[r2SCAN+rVV10] H-covered 2×2 InP(001) surface, reaction GaCH3(g) + H* → GaH(CH3)* (insertion in a surface bond) at a surface P atom, a single H on every dimer, surface cell of 1.39 nm²: d(Ga–P) at the TS (bond formed) = 3.21 Å, d(Ga–H) at the TS (bond formed) = 1.75 Å, TS bond length of the P–H bond that is cleaved = 1.74 Å, lower bound on the imaginary mode frequency at the first-order saddle point = 493 1/cm